Calculated properties

gaseous SiClI2, name: chlorodiiodosilyl radical by ωB97X-D3(BJ) => Si Hirshfeld charge 0.19 e, Cl Hirshfeld charge -0.10 e, Hirshfeld charge q(I) per atom -0.04 e, integrated spin density on the Si atom (Hirshfeld partitioning) 0.59, integrated spin density on the Cl atom (Hirshfeld partitioning) 0.10, Hirshfeld atomic spin population of each I 0.16